GGA-PBEsol predicts that a (110)-oriented surface of tin lead sulfide (SnPbS2) (space group P4/mmm, #123) (thickness t = 5.8 Å) has a surface energy per unit area of 0.1 J/m^2.
r2SCAN+rVV10 predicts that a sheet of LuOBiS2 (space group P4/nmm) (2 layers) has a directionally averaged hole effective mass (harmonic mean) of 0.087 m_e.
GGA-PBEsol predicts that the Pt_Fe defect in cadmium iron oxide (CdFe2O4) (space group I41/amd, #141) (1-in-8 replacement) (remark: doubtful) has a unit cell dimension c of 8.885 angstrom and a ⟨d_NN⟩ (dopant site, 6-fold coordination) of 2.025 angstrom.
PET-OMAD-S (machine-learned potential) predicts that the Ge_Mo⁰ defect in MoGeSi (space group I4mm, #107) (27-atom simulation cell, with respect to the elemental phases) has an E_form of 4.2 eV.
LDA predicts that the Pb_Al defect (next to 3 Al and 11 Li) in Li5Al4 intermetallic (space group C2/m, #12) (1-in-32 replacement) has a density of states within about 0.4 eV of the Fermi energy of 0.164 states/eV per atom.
LDA predicts that the Zn_Li defect in rocksalt LiCl (1-in-27 replacement) has a calculated largest eigenvalue gap in the neighborhood of the Fermi level of 3.469 eV and a calculated HOMO-LUMO gap of 0.167 eV. Experimentally, undoped LiCl (rock-salt, Fm-3m) has a band gap of 9.5 eV (approximate).
GGA-PBEsol gives corderoite (Hg3S2Cl2) a calculated largest eigenvalue gap in the neighborhood of the Fermi level of 1.964 eV and a calculated HOMO-LUMO gap of 1.964 eV. Experiment gives it an optical gap of 3.2 eV.
GGA-PBEsol predicts that a (111) film of Mo (~8 Å thick) has a lattice parameter along the a axis of 4.428 angstrom, an avg. NN distance r_NN of 2.560 angstrom and a thickness d from the bottommost to the topmost atom of 6.700 angstrom.